compound & space group & system & method & remark & γ$_{surf}$ [J m⁻²] \\
\hline
AcGe$_{3}$ (10-12) & P6$_{3}$/mmc, hexagonal & - & r2SCAN & - & 0.58 \\
TiSbTe & P4/nmm & (201) surface & r2SCAN & - & 0.10 \\
YCu4Al8 & I4/mmm & (101) surface & r2SCAN & - & 1.24 \\
ScNiRh$_{2}$B (111) & P4/mmm, tetragonal & spin-unpolarized & r2SCAN & - & 2.29 \\
TaNi (102) & P4/nmm, tetragonal & spin-unpolarized & r2SCAN & - & 2.75 \\
ScCoGa$_{5}$ (112) & P4/mmm, tetragonal & spin-unpolarized & r2SCAN & - & 1.24 \\
VW$_{2}$CoB$_{3}$ (010) & Cmcm, orthorhombic & spin-unpolarized & r2SCAN & - & 3.61 \\
PrRhGe$_{2}$ (110) & Cmcm, orthorhombic & - & r2SCAN & - & 1.25 \\
Heusler Fe$_{2}$TiAl (311) & - & - & r2SCAN & - & 2.15 \\
CeMgZr3N6 & R3m & (0001) surface & r2SCAN & - & 0.82 \\
MgZn$_{2}$O$_{3}$ (10-10) & P6$_{1}$, hexagonal & - & r2SCAN & - & 1.29 \\
CuTiSe$_{2}$ (10-17) & R3m, rhombohedral & - & r2SCAN & - & 0.49 \\
Os2GeSi2 & Pbcn & (021) surface & r2SCAN & - & 1.98 \\
Ti$_{2}$RuIr$_{2}$GeSi (10-1) & Cc, monoclinic & - & r2SCAN & may be polar & 2.29 \\
MnGeSb2 & I-42d & (312) surface & r²SCAN+rVV10 & may be polar & 0.67 \\
Nb2CoOsSn2 & I-42d & (110) surface & r2SCAN & - & 1.93 \\